r2SCAN+SOC predicts that iridium dioxide (P4<sub>2</sub>/mnm, no. 136) (-2% uniaxial strain along [110]) has a density of electronic states g(E) within roughly 0.2 eV on either side of the Fermi level of 0.444 states/eV per atom, a strain energy per atom of 6.464 meV per atom and a uniaxial stress (+ tensile, − compressive) of -9.882 GPa.

DFT-LDA predicts that ThRu<sub>3</sub>Si<sub>2</sub> (P6/mmm, no. 191) (+3% biaxial strain in the (11-20) plane) has a density of electronic states g(E) within roughly 0.2 eV on either side of the Fermi level of 0.739 states/eV per atom.